Computed values

## LaO9Sc5 (Cm)
PET-MAD-S 1.6 (machine-learned potential) results
remark: doubtful: the cell and its end members may not have kept one structure
ΔH_mix relative to Sc2O3 (C2/m) and La2O3 (C2/m): 45.76 meV/atom